Calculated properties

| formula | space group | system | method | remark | result |
|---|---|---|---|---|---|
| clean Pd(111) | - | ordered monolayer of the amine C4H11N (R-NH2 → RNH2*, R = butyl), 1-molecule cell, 3.81 molecules/nm² | r²SCAN+rVV10 on rev-vdW-DF2 geometries | not checked against measurements; r2SCAN+rVV10's magnetism here may be an artefact | per-molecule reaction energy ΔE_r (from the uncoated surface and gaseous reactant, ΔE_r < 0 favorable) -1.39 eV; work function of the bare surface 5.34 eV |
| Pca2_1 HfO₂ (111) slab in vacuum (6 cation layers) | - | polar axis c, with 1 × (OH⁻ added on the positive face and H⁺ added on the negative face), doped with 2 N for O and 1 O vacancy per 45 Å² cell, dopants in the outermost cation layer at the polarization's negative face | r²SCAN+rVV10 | not checked against measurements; includes a lasting rearrangement of the host; sensitive to the arrangement of H; the k-mesh can miss a band edge | ionisation potential at the positive polar surface 6.31 eV; ionisation energy at the polarisation's negative face 6.08 eV; EA of the positively polarized surface 2.19 eV; E_ea (negatively polarised face) 1.97 eV; theoretical band-gap energy (counting any surface states) 4.12 eV |
| Ga₂O₃ in the amorphous state | - | O atom (bonded to 3 Ga; to 4 Ga without the defect; 2.36 Å from the defect) at interstitial H (charge -1; as a hydroxyl; nearest metals Ga at 2.3 Å, Ga at 2.3 Å, Ga at 2.4 Å, Ga at 2.5 Å and Ga at 2.9 Å) | LAK on r²SCAN geometries | such values missed their lab check; a learned potential made the glass; metals trap two of the electrons; includes a lasting rearrangement of the glass | ¹⁷O quadrupolar coupling constant C_Q 4.08 MHz |
| initially bare Ag(111), after adsorbing 4.6 H per nm² | - | reaction H(g) → H(surface), 0.86 nm² cell | r²SCAN+rVV10 | this method missed its lab check | mean energy of reaction for building up this coverage from zero -2.27 eV |
| Zn-Sn co-doped h-BN-like GaN (12.5% Zn, 12.5% Sn of cation sites), constrained to be planar | - | fully relaxed Ga₃₆Zn₆Sn₆N₄₈ supercell, one special quasi-random structure | r²SCAN+rVV10 | - | volume per cation 23.22 Å³; c-to-a ratio 1.424 |
| interstitial hydrogen in amorphous indium silicon zinc oxide (In:Si:Zn = 3:1:2) | - | 145-atom cell, configuration 2, Fermi energy at the conduction band edge, ½H₂ reference | HSE06 (relaxed in HSE06) | a learned potential made the glass; not checked against measurements | defect formation energy at the lowest-energy site, q = +1 -0.99 eV; ΔE_f(q = -1) at the lowest-energy site, with q = -1 limited to the hydride 0.37 eV |
| the product complex of the gas-phase ligand exchange SnCl2 + Al(C2H5)3 → Sn(C2H5)Cl + Al(C2H5)2Cl | - | singlet | PW6B95-D3(BJ)//ωB97X-D3(BJ) | not checked against measurements | enthalpy at 298 K with respect to the infinitely separated reactants -149.2 kJ mol⁻¹ |
| aqueous species Mn(C₂H₇O₇P₂)(H₂O)₄⁺ | - | octahedral, sextet, ligand bound by 2 phosphoryl O, protonated at alcohol O and phosphoryl O ×3; ligand, in any protonation state: 1-hydroxyethane-1,1-diphosphonate | B3LYP-D4/C-PCM with no outer waters | - | oxygen–hydrogen bond length for the most positive hydrogen 0.975 Å; E_ZPE 563.9 kJ mol⁻¹; Mn coordination number 6 |
| one Li atom on free-standing pristine monolayer 1H-WSe₂, at 2% biaxial tension | - | where the adatom comes to rest | r²SCAN+rVV10 | the spin state depends on the k-mesh | Hirshfeld moment on Li 0.00 μ_B; total magnetic moment 1 μ_B |
| SiHCl₂NH₂ + NH₃ → SiCl₂(NH₂)₂ + H₂ (gas-phase protonolysis) | - | - | transition-state theory with Eckart tunneling on PBE0-D3(BJ)//ωB97X-D3(BJ) | the same calculation in ωB97M-V missed its lab check on rates | log10 k at 100 °C (high-pressure limit, k in cm³ molecule⁻¹ s⁻¹) -30.0; log10 k at 200 °C (high-pressure limit, k in cm³ molecule⁻¹ s⁻¹) -26.8; log10 k at 300 °C (high-pressure limit, k in cm³ molecule⁻¹ s⁻¹) -24.7; log10 k at 400 °C (high-pressure limit, k in cm³ molecule⁻¹ s⁻¹) -23.1 |
| SiO₂/GaN(1-100) | - | N atom (bonded to 4 Ga at 1.95 to 1.97 Å; 3.2 Å from the defect's centre; 3.4 Å into the GaN from the interface) at an N vacancy (charge +1; 4.4 Å into the GaN from the interface) in a stack | r²SCAN ΔSCF on HSE06 geometries | atoms' shifts narrowly missed their lab check; one small model of the interface | N 1s core-level shift relative to the mean binding energy inside defect-free GaN 0.52 eV |
| bixbyite In2O3 | Ia-3 | vacancy of In next to a vacancy of O, on the In site with 6 O neighbours at a mean 2.19 Å, net spin 1 μB at charge +2 and 0 μB at charge +1 | HISS + one-dimensional multiphonon theory with HSE06 coupling | one charge is never the lowest (negative U); other routes probably dominate; such values missed their lab check badly, and real capture can be far faster | direct MPE electron capture cross section at 300 K (initial charge +2) 5.8e-17 cm² |
| Si₃N₄/Al₀.₂₅Ga₀.₇₅N (polar faces) | - | Al atom (bonded to 1 H at 1.76 Å and 4 N at 1.93 to 1.98 Å; bonded to the added H; 5.8 Å into the Al0.25Ga0.75N from the interface at the metal face (0001) of Al0.25Ga0.75N) at interstitial H (charge -1; 5.1 Å into the Al0.25Ga0.75N from the interface at the metal face (0001) of Al0.25Ga0.75N) in a stack | PBEsol ΔSCF on HSE06 geometries | atoms' shifts narrowly missed their lab check; one small model of the interface; the frozen core made Al's shifts 12% off in test molecules | ΔE_B(Al 2p) relative to the same atom in the defect-free system -0.64 eV; Al 2p initial-state shift referenced to the same atom without the defect -0.54 eV; screening part of the defect-induced Al 2p core-level shift (same atom, with vs. without the defect) -0.10 eV |
| ClF3 adsorbed on Ge(100)-(2×1), with one OH and one H on each dimer, and every OH on the same side of the row | - | coverage 0.78 per nm², reacted: split into FCl (unbound) and 2 × F (on Ge), 2 Cl-F bonds opened | HSE06-D3//r²SCAN+rVV10 | not checked against measurements; other products may be lower | reaction energy for chemisorption from the gas, with reaction at the surface (negative = exothermic) -5.14 eV |
| BHF2 adsorbed on Pt(111) | - | - | detailed balance with unit sticking on rev-vdW-DF2 | this method missed its lab check on binding energies; some starts fell apart, so it may be short-lived | log10 of the rate constant for desorption in s⁻¹ at 200 °C 13.8; log10 of the rate constant for desorption in s⁻¹ at 300 °C 13.8; log10 of the rate constant for desorption in s⁻¹ at 400 °C 13.7 |
| rearranged amorphous SiO₂ with OH, then modified by adding 2.8 HF per nm² | - | recoil ejection of SiF2 from the surface, COM kick to SiF₂ along the outward normal, 2 Si-O bonds to slab, group's Si at depth 3.09 Å from topmost atom, A_cell = 1.45 nm², T = 0 K | r²SCAN molecular dynamics | not checked against measurements; a learned potential made the glass | kinetic energy left in the outward centre-of-mass motion of SiF₂O once free of the surface, estimated for a recoil of 20.83 eV 0.05 eV; kinetic energy left in the outward centre-of-mass motion of SiF₂O once free of the surface, estimated for a recoil of 21.98 eV 1.09 eV; kinetic energy left in the outward centre-of-mass motion of SiF₂O once free of the surface, estimated for a recoil of 23.19 eV 2.52 eV |
| the gas-phase protolysis Ga(CH3)3 + (CH3)2NNH2 → Ga(CH3N(CH3)NH)(CH3)2 + CH4 | - | - | PW6B95-D3(BJ)//ωB97X-D3(BJ) | the same calculation in ωB97M-V missed its lab check on activation energies | H(TS) − H(separated reactants) at 298 K on the singlet (S = 0) surface 58.7 kJ mol⁻¹ |
| amorphous InGaZnO4 with 6.9 OH per nm² | - | band of the bend of OH bonded to two Zn (mixed with the bend of OH bonded to Ga and In; the lower in wavenumber of 2 such; one mode per cell) at the reacting site before the step O-SiH2(NEt2)* + H2O → O-SiH2(OH)* + HNEt2 (earlier: SiH2(NEt2)2 binds at O-H and loses NEt2 as HNEt2), 1.2 nm² cell | r²SCAN+rVV10 | one small patch, and a learned potential made the glass | contrib. of named motion to band 59 % |
| Zn on Al's site near the interface of amorphous Al2O3 on amorphous InGaZnO4 | - | 1.3 Å into the amorphous Al2O3 from interface 2, at a site bonded to 4 O, Fermi level at the VBM of amorphous InGaZnO4, against hcp Zn and fcc Al | HISS | one site in one model; a hybrid's energy for a metal is a doubtful reference; not checked against measurements | formation energy, charge state 0 6.47 eV; formation energy, charge state -1 7.99 eV |
| Pca2_1 ZrO₂ (111) slab in vacuum (6 cation layers) | - | polar axis c, 1 × (OH⁻ on +P face, H⁺ on −P face) per 46 Å² cell, 2 La on Zr sites and 1 O vacancy per cell, dopants in the central cation layers | one-shot HSE06 on r²SCAN+rVV10 orbitals and geometries | not checked against measurements; the doped film is only metastable | solution energy E_sol of La from hexagonal La₂O₃, with release of monoclinic ZrO₂ 0.284 eV per La |
| CH₃OH on Ru(10-15) with 8.9 preadsorbed O atoms per nm² | - | surface cell area 1.35 nm² | rev-vdW-DF2 | the search may have missed a lower arrangement of the layer | net Bader charge of the adsorbate 0.14 e; adsorption-induced work function change -0.57 eV; ω_max of the adsorbate (harmonic) 3366 cm^-1 |
| amorphous 2:1:1 indium-gallium-zinc oxide | - | O atom (neighbours Zn at 2.05 Å (which has 4 O), In at 2.15 Å (6 O), In at 2.17 Å (6 O), In at 2.20 Å (3 O); 3.39 Å from the defect) at an O vacancy (charge 0; the missing O was bonded to 1 In and 2 Ga; nearest metals In at 1.5 Å, Ga at 1.7 Å, Ga at 2.8 Å, Zn at 3.2 Å and Zn at 3.3 Å) | r²SCAN with half a core hole | such values missed their lab check; a learned potential made the glass | shift in the O K-edge absorption threshold with respect to the same atom without the defect -0.06 eV; E_centroid(with defect) − E_centroid(without defect) for the same atom's O K-edge absorption -0.28 eV |
| H-transfer step CH₃OH(ad) + hfac(ad) → CH₃O(ad) + hfacH(ad) on the (100) facet of Rh | - | Hhfac: hexafluoroacetylacetone (enol), hfac: hexafluoroacetylacetonate | harmonic transition-state theory on RPBE//rev-vdW-DF2 | - | log₁₀(k_−1/s⁻¹), reverse step, per site with θ = 1 for each reacting adsorbate, T = 300 °C 10.1 |
| gaseous Y(NH2)(NEtMe)2 | - | name: amidobis(ethylmethylamido)yttrium | ωB97X-D3(BJ) | - | zero-point vibrational energy (ZPVE) 6.646 eV |